First-principles data

According to DFT-r2SCAN, ThSiO₄ [I4₁/amd] (evaluated at temperature T = 600 K) has a phonon frequency below which 50% of the heat is carried for a grain size of 100 nm of 73 cm^-1 and a phonon frequency below which 90% of the heat is carried for a grain size of 100 nm of 335 cm^-1.
According to DFT-r2SCAN, LiAlGe [F-43m] (evaluated at temperature T = 300 K) has a phonon frequency below which 50% of the heat is carried for a grain size of 100 nm of 108 cm^-1 and a phonon frequency below which 90% of the heat is carried for a grain size of 100 nm of 258 cm^-1.
At the DFT-r2SCAN level, Ge₃Si₂O(PO₄)₆ [P-31c] (evaluated at temperature T = 600 K) shows a phonon frequency below which 50% of the heat is carried for a grain size of 100 nm of 77 cm^-1 and a phonon frequency below which 90% of the heat is carried for a grain size of 100 nm of 316 cm^-1.
At the DFT-r2SCAN level, CaPtF₆ [R-3] (evaluated at temperature T = 300 K) shows a phonon frequency below which 50% of the heat is carried for a grain size of 100 nm of 45 cm^-1 and a phonon frequency below which 90% of the heat is carried for a grain size of 100 nm of 249 cm^-1.